DFT results

LiLa2FeO6 (space group R-3), Lu_La center, doped with 12.5% lutetium by DFT (PBEsol) (remark: not the ground state) → total magnetization of the cell 12 μ_B, maximum local spin moment 2.222 μ_B
Hf5BN4 (space group I4/m) by DFT (PBEsol) → electronic density of states near the Fermi level (within about 0.4 eV) 0.249 states/eV per atom
Y2InN (space group Cmcm) by HSE06 hybrid DFT → calculated energy gap 0.00 eV
Ru2PtCuAl2 (space group P4/mmm), Zn_Pt center, substitution level 1/4 by HSE06 hybrid DFT → electronic density of states near the Fermi level (within about 0.4 eV) 0.487 states/eV per atom
Hf4NiSi (space group P4/mcc), Cu substituting for Ni, 1 in 4 by HSE06 hybrid DFT (remark: doubtful: it includes the strain energy of another functional's geometry) → substitutional energy 0.86 eV
Zr3RhGa5 (space group P-62m), (10-10) surface, 5.7 Å film by r2SCAN meta-GGA → average nearest-neighbor distance 2.610 angstrom, film thickness (nucleus to nucleus) 4.428 angstrom, shortest nearest-neighbor distance 2.572 angstrom
Hf5Pd3 (space group P4/mmm) by r2SCAN meta-GGA → unit-cell parameter a 3.266 angstrom, unit-cell edge length c 14.31 angstrom, density 13.18 g/cm3, average nearest-neighbor distance 2.870 angstrom, shortest nearest-neighbor distance 2.824 angstrom
Ta2NbGa2(100) surface (space group P4/mbm), 6.8 Å thick by BEEF-vdW → electronic density of states near the Fermi level (within about 0.2 eV) 0.841 states/eV per atom
gadolinium niobate (GdNbO4) (space group P2/c), (001) facet, 10.6 Å thick by DFT (PBEsol) → ionisation energy 7.10 eV
CaYZn4 (space group Immm), (100) surface, 6.6 Å film by DFT (PBEsol) → work function φ 3.41 eV
RuCoCu2Al5(010) surface (space group Imm2), 12.3 Å thick by DFT (PBEsol) → net magnetic moment μ 0.00 Bohr magnetons per atom
Hf2TiN (space group Immm) by r2SCAN meta-GGA → unit-cell parameter a 3.267 angstrom, unit-cell edge length b 4.088 angstrom, unit-cell edge length c 9.720 angstrom, density 10.72 g/cm3, average nearest-neighbor distance 2.135 angstrom, shortest nearest-neighbor distance 2.044 angstrom
Al6As5Sb (space group P-4m2), Be_Al center (site 3 of 3), substitution level 1/12 by HSE06 hybrid DFT → calculated largest energy gap near the Fermi level 1.127 eV, calculated E_LUMO − E_HOMO 0.000 eV
Ru3Ir2Co5 (space group P3m1), Fe_Co center (site 1 of 5), doped with 6.67% iron by optPBE-vdW → electronic density of states near the Fermi level (within about 0.4 eV) 1.147 states/eV per atom, DOS spin polarization near EF -8.88 %, total magnetization of the cell 22.81 μ_B, maximum local spin moment 2.525 μ_B
Sr5IrSnN2 (space group P4/mmm), neutral Ir-on-Sn antisite, 36-atom cell by HSE12s (remark: not the ground state; doubtful: the run may have ended in a false, metastable or unconverged electronic or spin state) → total magnetization of the cell 0.215 μ_B, maximum local spin moment 0.021 μ_B
D03 triiron silicide by r2SCAN meta-GGA → electronic density of states near the Fermi level (within about 0.4 eV) 0.751 states/eV per atom, DOS spin polarization near EF -44.05 %, maximum local spin moment 2.610 μ_B; vs measured: ordered moment 2.3 μB (D03, for Fe, B site, approximate, neutron diffraction)